{"formula": "YCu₆O₈", "sg": "Fm-3m", "xc": "DFT (PBEsol)", "density of states within about 0.4 eV of the Fermi energy [states/eV per atom]": 0.458}